{"compound": "Al1 As2 Ga3 N1 P1", "space_group": "Cm", "method": "r2SCAN0", "average volume per atom [Å³ per atom]": 18}
{"compound": "Al3 Pt1 Sr1", "space_group": "Fmm2", "method": "BLYP", "average volume per atom [Å³ per atom]": 22}
{"compound": "Ca2 Ir1 Rh1 Zn4", "space_group": "Amm2", "method": "HSE06 hybrid DFT", "average volume per atom [Å³ per atom]": 20}
{"compound": "Al2 Co1 Pd1 Pt5", "space_group": "Fmm2", "method": "GGA-PBEsol", "average volume per atom [Å³ per atom]": 14}
{"compound": "ordered Hg0.2Zn0.4Cd0.4S0.2Te0.8", "space_group": "C2", "method": "PET-OMat-S+D3(BJ) (machine-learned potential)", "average volume per atom [Å³ per atom]": 30}
{"compound": "Co1 Nb2 Si2", "space_group": "Immm", "method": "GGA-PBEsol", "remark": "doubtful: it relaxed to a cell whose proportions differ from the given one's by over 8%", "average volume per atom [Å³ per atom]": 14}
{"compound": "Ba4 Bi1 Hg4 K4 Sb3", "space_group": "P-43m", "method": "GGA-PBEsol", "average volume per atom [Å³ per atom]": 34}
{"compound": "USeTe", "space_group": "Pnma", "method": "r2SCAN meta-GGA", "average volume per atom [Å³ per atom]": 27}
{"compound": "Au2 K2 Te4 Zr1", "space_group": "C222", "method": "revTPSS", "average volume per atom [Å³ per atom]": 32}
{"compound": "Ag4 Ba2 Ca2 F4 S1 Te3", "space_group": "I4mm", "method": "GGA-PBEsol", "average volume per atom [Å³ per atom]": 21}
{"compound": "Sn1 Te2 Zn1", "space_group": "P63mc", "method": "PBEsol+D3(BJ)", "average volume per atom [Å³ per atom]": 31}
{"compound": "ordered Sn2CdTe2.5S0.5", "space_group": "Cmmm", "method": "HISS", "average volume per atom [Å³ per atom]": 30}